Calculated properties

monoclinic ordered SrW0.5Mo0.5O3 (space group P2_1/c) was studied in r2SCAN+U, where its EFG V_zz (Sr) equals 4.08 ×10²¹ V/m², its Sr quadrupolar asymmetry parameter η_Q equals 0.46, its modulus of the strontium nuclear quadrupole coupling e²Qq/h equals 30.1 MHz, its frequency of the uppermost Sr NQR line equals 4.93 MHz, its EFG V_zz (W) equals 10.7 ×10²¹ V/m² and its W quadrupolar asymmetry parameter η_Q equals 0.26.
Within r2SCAN+rVV10, orthorhombic C1 Fe1 La1 (space group Fmmm) is found to have an EFG V_zz (C) of -0.23 ×10²¹ V/m² and a C quadrupolar asymmetry parameter η_Q of 0.07.
trigonal Ba1 Ca1 F6 Ni1 (space group P-31c) was studied in r2SCAN+U, where its EFG V_zz (Ba) equals -4.72 ×10²¹ V/m², its Ba quadrupolar asymmetry parameter η_Q equals 0.00, its modulus of the barium nuclear quadrupole coupling e²Qq/h equals 26.9 MHz, its frequency of the uppermost Ba NQR line equals 13.5 MHz, its EFG V_zz (Ca) equals 2.19 ×10²¹ V/m² and its Ca quadrupolar asymmetry parameter η_Q equals 0.00.
Within r2SCAN+rVV10, Ca2SnS4 (space group Pnma) is found to have an EFG V_zz (Sn) of -3.92 ×10²¹ V/m² and a Sn quadrupolar asymmetry parameter η_Q of 0.44.